With MACE-MPA-0 (machine-learned potential), we obtain for Pb₄C₃Ge (space group Amm2, orthorhombic) a K0 of 67 GPa.
Calculations on Ba₃SeTe₂ (space group P6̄m2, hexagonal) with PBEsol yield an elastic stiffness constant C13 of 22.18 GPa, an elastic stiffness constant C33 of 65.46 GPa and an elastic stiffness constant C44 of 21.05 GPa.
With PET-MAD-S 1.6 (machine-learned potential), we obtain for Ge₅SSe₂Te₂ (space group Imm2, orthorhombic) a frequency of the lowest Γ-point optical mode (negative values denote imaginary frequencies) of -108.9 cm^-1.
Calculations on BiGaSe2Te (space group P3m1) (at 1 GPa) with r²SCAN+D3(BJ) yield a V/N of 26.3 Å^3/atom.
With GFN1-xTB (tight binding), we obtain for W₃MoS₆Se₂ (space group P3m1, trigonal) (ε = +3% along [112̄0], all other strain components zero) a calculated band gap of 0.42 eV.
With HSE06@PBE, we obtain for gamma-P3N5 (space group Imm2) (-1.2% biaxial strain in the (001) plane) a calculated band gap of 4.14 eV. In experiments on P3N5 (amorphous), the optical gap is 5.1 eV (film, approximate value).
Calculations on HfTiV₂O₈ (space group Cmm2, orthorhombic) (under uniaxial strain of -2.4% in the [100] direction) with PBE yield an a-axis lattice constant of 6.369 Å, a b of 6.663 Å, a unit-cell parameter c of 6.138 Å, a calculated density of 5.817 g/cm^3, a ⟨dNN⟩ of 1.877 Å and a minimum distance from V to its nearest neighbors of 1.779 Å.
With r²SCAN, we obtain for ZrGeSi₂O₈ (space group C2/m, monoclinic) (external pressure of 8 GPa) an orientationally averaged effective hole mass (harmonic average) of 1.475 m₀.